When a Ge dangling bond (backed by three Ge) near the interface of GeO2 on Ge(001) (model 2) (0.0 Å into the Ge from interface 2) is calculated with DFT-r2SCAN (remark: one site in one model; one charge is only metastable; the same calculation in HSE06 failed its lab check on Si and SiC), the (+1/0) charge transition level above the Ge VBM is -0.53 eV and the (0/-1) charge transition level above the Ge VBM is -0.16 eV.